DFT results

With r²SCAN on r²SCAN+rVV10 geometries, we obtain for a free-standing (011) slab of polar orthorhombic (Pca21) Hf0.5Zr0.5O2 with 10 cation layers (c-axis polarization, alternating hafnium and zirconium planes, uncovered surfaces) (remark: not checked against measurements) an energy of the uncleaved crystal above the bulk monoclinic phase (space group P21/c) of 54.6 meV per cation.